Crystal & Case & Functional & Remark & Result \\
\hline
hydroxylated (111)-oriented slab of bixbyite In₂O₃ with 3.4 bridged OH groups per nm² & surface In atom (bonded to 5 O, and to N of the adsorbate; 1.1 Å below the adsorbate-free surface's top heavy atom; one of 2 alike) beside the adsorbed product of the step O-H* + Sn(NMe2)4 → O-Sn(NMe2)3* + HNMe2, coverage 0.56 per nm² & HSE06 ΔSCF on r²SCAN+rVV10 geometries & its lab check passed, but had no case like this; the product may have lower forms & core-level In 3d5/2 binding-energy shift (relative to the substrate's own line) -0.08 eV \\
clean In₀.₅Ga₀.₅As(110) & surface In atom (bonded to 3 As, and to Br of the adsorbate; 0.3 Å below the adsorbate-free surface's top heavy atom) beside reacted HBr (split into Br (on In) and H (on As)), coverage 0.69 per nm² & HSE06 ΔSCF on r²SCAN+rVV10 geometries & its lab check passed, but had no case like this; the alloy is an ordered stand-in; other products may be lower & core-level In 3d5/2 binding-energy shift (relative to the substrate's own line) -0.17 eV \\
low-cristobalite SiO₂ (101) facet terminated by single silanols at 4.9/nm² & In atom (bonded to 3 I, and to O of the surface) of intact adsorbed InI3, coverage 0.61 per nm² & r²SCAN ΔSCF on r²SCAN+rVV10 geometries & not checked against measurements & core-level In 3d5/2 binding-energy shift (relative to In bonded to 3 I in gaseous InI3) -1.05 eV; initial-state part of the In 3d5/2 shift (relative to In bonded to 3 I in gaseous InI3) -0.56 eV; final-state (screening) part of the In 3d5/2 shift (relative to In bonded to 3 I in gaseous InI3) -0.49 eV \\
clean TiN(100) & In atom (in CH3In; bonded to C, and to 2 Ti of the surface) of the adsorbed product of the step InMe2* → InMe* + Me* (earlier: InMe3 dissociates at its bond to Me), coverage 0.86 per nm² & r²SCAN ΔSCF on r²SCAN+rVV10 geometries & not checked against measurements; the program warned about the relaxation's electronic state; the product may have lower forms & core-level In 3d5/2 binding-energy shift (relative to In bonded to 3 C in gaseous InMe3, after adding the adsorbate-free surface's work function) -3.25 eV; initial-state part of the In 3d5/2 shift (relative to In bonded to 3 C in gaseous InMe3, after adding the adsorbate-free surface's work function) -0.36 eV; final-state (screening) part of the In 3d5/2 shift (relative to In bonded to 3 C in gaseous InMe3, after adding the adsorbate-free surface's work function) -2.89 eV \\
bare InAs(110) & surface In atom (bonded to 3 As, and to O of the adsorbate; 0.3 Å below the adsorbate-free surface's top heavy atom) beside the adsorbed product of the step MeOH → OMe* + H* (MeOH dissociates at a bond to H), coverage 0.64 per nm² & PBEsol ΔSCF on r²SCAN+rVV10 geometries & its lab check passed, but had no case like this; the product may have lower forms & core-level In 3d5/2 binding-energy shift (relative to the substrate's own line) -0.21 eV \\
clean (-111) face of ZrO₂ in the monoclinic phase & In atom (bonded to 3 C, and to O of the surface) of intact adsorbed InMe3, coverage 0.75 per nm² & PBEsol ΔSCF on r²SCAN+rVV10 geometries & not checked against measurements & core-level In 3d5/2 binding-energy shift (relative to In bonded to 3 C in gaseous InMe3) -1.70 eV \\